compound  symmetry  theory  result
cadmium thiogallate (CdGa2S4)  -  r2SCAN meta-GGA  elastic constant (C11) 63.6 GPa; elastic constant (C12) 28.8 GPa; elastic constant (C13) 37.0 GPa; elastic constant (C33) 60.0 GPa; elastic constant (C44) 34.8 GPa; elastic constant (C66) 30.1 GPa
LaFe3(BO3)4  R32  r2SCAN+U and HSE06  elastic constant (C11) 316 GPa; elastic constant (C12) 190 GPa; elastic constant (C13) 112 GPa; elastic constant (C33) 197 GPa; elastic constant (C44) 51.0 GPa; elastic constant (C14) 26.7 GPa
BaSrPdO3  Imm2  r2SCAN meta-GGA  elastic constant (C11) 139 GPa; elastic constant (C12) 53.4 GPa; elastic constant (C13) 60.1 GPa; elastic constant (C22) 253 GPa; elastic constant (C23) 55.2 GPa; elastic constant (C33) 220 GPa
AlNb3(PO4)6  R3  r2SCAN meta-GGA  elastic constant (C15) 2.3 GPa
ZnS  P3m1  r2SCAN meta-GGA  elastic constant (C11) 130 GPa; elastic constant (C12) 60.2 GPa; elastic constant (C13) 45.4 GPa; elastic constant (C33) 147 GPa; elastic constant (C44) 30.6 GPa; elastic constant (C14) 0.0 GPa
ordered In0.125Ga0.875N  Cm  r2SCAN meta-GGA  elastic constant (C46) 0.8 GPa
TaNiGa  F-43m  r2SCAN meta-GGA  elastic constant (C11) 306 GPa; elastic constant (C12) 121 GPa; elastic constant (C44) 108 GPa
Mg2Sn2As3P  C2  r2SCAN+rVV10 and r2SCAN  elastic constant (C11) 91.5 GPa; elastic constant (C12) 46.8 GPa; elastic constant (C13) 33.3 GPa; elastic constant (C22) 80.8 GPa; elastic constant (C23) 46.0 GPa; elastic constant (C33) 91.0 GPa
Ca2LaNbO6  R3  r2SCAN meta-GGA  elastic constant (C11) 222 GPa; elastic constant (C12) 111 GPa; elastic constant (C13) 79.4 GPa; elastic constant (C33) 152 GPa; elastic constant (C44) 47.7 GPa; elastic constant (C14) 6.0 GPa
Zn3Ti2O7  Cmc21  r2SCAN meta-GGA  elastic constant (C44) 61.4 GPa; elastic constant (C55) 72.4 GPa; elastic constant (C66) 87.3 GPa
Cu3TaTe2S2  Cmm2  r2SCAN meta-GGA  elastic constant (C11) 97.5 GPa; elastic constant (C12) 21.9 GPa; elastic constant (C13) 20.5 GPa; elastic constant (C22) 68.8 GPa; elastic constant (C23) 16.2 GPa; elastic constant (C33) 75.7 GPa
BiNiB3O7  Aem2  r2SCAN+U and HSE06  elastic constant (C44) 106 GPa; elastic constant (C55) 77.2 GPa; elastic constant (C66) 98.7 GPa